Computed values

Compound	Space group	Case	Method	Remark	Formation energy [eV]
GaInN2	P3m1, No. 156	neutral In vacancy (site 1 of 2), 32-atom supercell, referenced to the pure elements	PBE	doubtful: it includes the strain energy of another functional's geometry	5.9
WMo3Se2Te6	-	neutral W-on-Te antisite (site 3 of 6) in a sheet, 24-atom cell, from the pure elements	vdW-DF-C09	doubtful: it includes the strain energy of another functional's geometry	4.0
NiCoSi4	R-3m, No. 166	neutral Si on the Co site, 24-atom supercell, referenced to the pure elements	LAK	doubtful: it includes the strain energy of another functional's geometry	3.6
Ga3As2Sb	P3m1	neutral Sb-on-As antisite (site 2 of 4), 36-atom cell, from the pure elements	PET-OMat-S (machine-learned potential)	-	0.4
Ge3Si3N8	R-3m	neutral Li interstitial, 28-atom cell, from the pure elements	PBE+D3(BJ)	doubtful: it includes the strain energy of another functional's geometry	2.4
HgCdS2	P-4m2, No. 115	neutral Hg on the S site, 32-atom supercell, referenced to the pure elements	PBEsol	-	2.7
Mg2AsI	P3m1, No. 156	neutral Mg vacancy (4-fold site), -0.75% biaxial epitaxial strain on (0001) (ordered-phase indexing), 36-atom simulation cell, elemental phases as reference	PBEsol	-	1.6
ZnCd6S7	R3, No. 146	neutral S vacancy (site 3 of 3), 28-atom supercell, referenced to the pure elements	r²SCAN+rVV10	doubtful: it includes the strain energy of another functional's geometry	3.0
In3Ga4As7	Cm	neutral Ga-on-In antisite (site 2 of 3), 42-atom cell, from the pure elements	MACE-MPA-0+D3(BJ) (machine-learned potential)	-	-0.4
SiO2	P6_322, No. 182	neutral Si vacancy, O-rich case, periodic cell with 36 atoms	SevenNet-0 (machine-learned potential)	-	7.8
NbTaLi2O6	R-3, No. 148	neutral Ta on the Nb site, 40-atom supercell, referenced to the pure elements	PET-OMat-S (machine-learned potential)	-	-1.2
In2GaAlO6	P1	neutral O vacancy (next to 3 In), 30-atom cell, from the pure elements	PBE	doubtful: it includes the strain energy of another functional's geometry	2.2
Al5In2AsSb6	P1, No. 1	neutral In on the Sb site (site 5 of 6), 28-atom supercell, referenced to the pure elements	PBEsol	-	1.8
LiNiAl2	Fm-3m	neutral Li vacancy, 32-atom cell, from the pure elements	PBE	-	0.3
MoNb	Cmmm, No. 65	neutral Nb on the Mo site, Mo-rich case, periodic cell with 32 atoms	MACE-MPA-0 (machine-learned potential)	-	0.2
In3Al2P5	Cm	neutral Al vacancy (site 1 of 2), 30-atom cell, from the pure elements	PBE+D3	doubtful: it includes the strain energy of another functional's geometry	4.9
Ta2LiS4	-	neutral S vacancy (6-fold site) in a sheet, 28-atom supercell, referenced to the pure elements	PBEsol	-	3.9
GeSi3C3Sn	P3m1, No. 156	neutral Ge on the Si site (site 3 of 3), 32-atom supercell, referenced to the pure elements	LDA	-	0.9
NiCo3Si8	Cmmm, No. 65	neutral H interstitial, 24-atom supercell, referenced to the pure elements	LDA	-	0.7
Sr2LiGe3	Pnnm, No. 58	neutral Sr vacancy (11-fold site), 48-atom supercell, referenced to the pure elements	PBEsol	-	2.8
Nb4GaSe8	F-43m, No. 216	neutral Ga self-interstitial, 26-atom supercell, referenced to the pure elements	PBEsol	-	1.5
PtHfSi2	Pmc2_1, No. 26	neutral Si on the Pt site, 32-atom supercell, referenced to the pure elements	PET-OMAD-S (machine-learned potential)	-	2.0
AlSc3N4	R-3m, No. 166	neutral Al vacancy, 32-atom supercell, referenced to the pure elements	MACE-MPA-0 (machine-learned potential)	-	7.0
PbGe2SeTe2	P3m1, No. 156	neutral Se on the Te site (6-fold site), 24-atom supercell, referenced to the pure elements	r2SCAN	-	-0.2
Na5KS6	Amm2, No. 38	neutral Na vacancy (site 1 of 3), 36-atom supercell, referenced to the pure elements	WC	doubtful: it includes the strain energy of another functional's geometry	2.4
ScLaSi2O7	C2, No. 5	neutral La self-interstitial, 33-atom supercell, referenced to the pure elements	PBE	-	3.6
Sr5CdO6	Pmmm	neutral Sr vacancy (site 1 of 3), 24-atom cell, from the pure elements	PET-OMat-S (machine-learned potential)	-	7.7
GaYO3	R32, No. 155	neutral Ga on the Y site, 40-atom supercell, referenced to the pure elements	r2SCAN	-	4.0
Al4NiPt3	R3, No. 146	neutral Ni vacancy, biaxially strained by -0.5% in the (0001) plane ({111} in cubic notation), cell of 32 atoms, elemental reference states	r2SCAN	doubtful: it includes the strain energy of another functional's geometry	1.1
TaMoN2	P3m1	neutral H interstitial, 32-atom cell, from the pure elements	PBEsol	-	1.4
Mn3Co2Ni7	P2/m	neutral Ni vacancy (site 5 of 5), 24-atom cell, from the pure elements	r²SCAN+rVV10	doubtful: it includes the strain energy of another functional's geometry	2.1
GeBiSbSe4	R3m, No. 160	neutral Se self-interstitial, 28-atom supercell, referenced to the pure elements	LDA	-	1.7